Q: What does vdW-DF2 give for Co2 Ni1 W1 (I4/mmm)?
A: The density of states within about 0.2 eV of the Fermi level is 1.255 states/eV per atom and the mean Fermi velocity is 2.137 10⁵ m/s.

Task: estimate the PBEsol result for Y3ZnCu2 (P4/mmm) (remark: without LO-TO splitting).
Answer: highest zone-center phonon 165 cm-1

Task: estimate the LDA result for HgCd3S2Te2 (P3m1).
Answer: volume 28.9 Å³/atom

Task: estimate the MS-PBEl result for P1 Sc1 Zr1 (P4/nmm).
Answer: calculated band gap 0.00 eV

Q: What does LDA give for Lu2ZrN2 (R-3m)?
A: The density of states within about 0.2 eV of the Fermi level is 0.424 states/eV per atom.

Task: estimate the r2SCAN result for Au3 Hg2 In3 Te8 (P-4).
Answer: density 7.215 g/cm³, mean distance to the nearest neighbour 2.772 Å, lattice constant a 6.476 Å, lattice constant c 12.94 Å and mean distance from the Au site to its 4 nearest neighbours 2.742 Å

Q: What does r²SCAN+D3(BJ) give for Br1 H1 I1 Y1 (P6₃mc) (-2% strain applied along the [0001] axis)?
A: The volume is 24.0 Å³/atom.

Q: What does r²SCAN+SOC give for La6Sb3Se2S (C2/m)?
A: The density of states within about 0.4 eV of the Fermi level is 0.452 states/eV per atom.

Q: What does MACE-MPA-0 (machine-learned potential) give for Mn2 Sc1 Si2 (I4/mmm)?
A: The volume is 14.6 Å³/atom.

Task: estimate the SevenNet-l3i5 (machine-learned potential) result for Al2 Ga1 In2 Sb5 (I-4m2).
Answer: formation energy -0.14 eV/atom

Task: estimate the HSE06 result for As1 B2 Ga2 P1 Sb2 (C2).
Answer: highest zone-centre vibration of the computed cell 649.0 cm⁻¹ and energy of mixing from GaBPSb and GaBAsSb in the I212121 structure -3.057 meV/atom

Task: estimate the r2SCAN result for Ag1 Cu1 Fr2 S4 Ti1 (C222) (+1% strain applied along the [010] axis).
Answer: volume 27.7 Å³/atom

Task: estimate the optB88-vdW result for CsRbMg2Bi2 (P4mm).
Answer: hole mass (harmonic mean over directions) 0.407 m_e

Task: estimate the PBEsol result for KLi2AsS4 (I-42m).
Answer: electron effective mass 0.56 m_e

Q: What does r2SCAN give for Be1 Mg2 Te5 Zn2 (R3m)?
A: The density is 4.675 g/cm³, the mean distance to the nearest neighbour is 2.628 Å, the lattice constant a is 4.343 Å and the mean distance from the Mg site to its 4 nearest neighbours is 2.748 Å.

Q: What does PBEsol give for Au1 Fe4 Sc1 (F-43m)?
A: The lowest optical phonon at the zone centre (negative if imaginary) is 121.8 cm⁻¹.

Task: estimate the PBEsol result for Ag1 As1 Ba1 Se3 (P2₁/m) (remark: doubtful: the gap is so narrow that the bands may be inverted).
Answer: electron effective mass 0.27 m_e

Task: estimate the r2SCAN result for SrPdFeGe2 (F222) (remark: doubtful).
Answer: volume 19.4 Å³/atom

Q: What does HSE06 give for In3BP4 (Pmm2)?
A: The volume is 21.5 Å³/atom.

Q: What does PET-OMat-S (machine-learned potential) give for Ca1 O4 Sr1 (C2) (+3% (001) biaxial strain) (remark: without LO-TO splitting)?
A: The highest zone-center phonon is 817 cm-1.

Task: estimate the PET-OMat-S (machine-learned potential) result for Ga1 Nb2 (I4/mmm).
Answer: volume 17.4 Å³/atom

Task: estimate the RS-DDH result for Cs1 O8 S2 Y1 (P-3m1) (at the lattice parameters of CsScS₂O₈).
Answer: calculated band gap 9.25 eV

Task: estimate the r2SCAN result for TiRhAs (F-43m) (+2% uniaxial strain along [111]).
Answer: energy relative to the unstrained cell 3.908 meV/atom and uniaxial stress, positive in tension 3.864 GPa

Task: estimate the optPBE-vdW result for Au2 Si2 Sr1 (I4/mmm).
Answer: calculated band gap 0.00 eV

Task: estimate the PBEsol result for Al3 As1 Ga1 N3 (P3m1) (-1.6% (0001) biaxial strain).
Answer: density of states within about 0.2 eV of the Fermi level 0.207 states/eV per atom and mean in-plane stress, positive in tension -3.165 GPa

Q: What does PBEsol give for Ca1 F4 Sr1 (I4₁/amd)?
A: The calculated smallest direct gap is 7.015 eV.

Task: estimate the r2SCAN result for YInGe2O7 (C2) (+2% biaxial strain in the (001) plane) (remark: without LO-TO splitting).
Answer: highest zone-center phonon 896 cm-1

Task: estimate the HSE06 result for Ir1 Rh3 (I4/mmm).
Answer: calculated band gap 0.00 eV

Task: estimate the HSE06 result for Al2 In2 P1 Sb3 (P-4m2).
Answer: elastic constant C13 41.23 GPa, elastic constant C33 84.13 GPa, elastic constant C44 38.86 GPa, Poisson's ratio (Hill average) 0.267, Vickers hardness (empirical estimate) 4.627 GPa and longitudinal speed of sound in a polycrystal 4.503 km/s

Q: What does TASK give for Be1 S3 Zn2 (Imm2) (remark: doubtful)?
A: The electron effective mass is 0.42 m_e.

Task: estimate the r2SCAN result for Be2 Cd3 Se1 Te4 (I-4m2).
Answer: calculated band gap 1.46 eV

Q: What does vdW-DF-cx give for Mn1 Pt5 (P2/m)?
A: The magnetic moment is 0.77 μB/atom.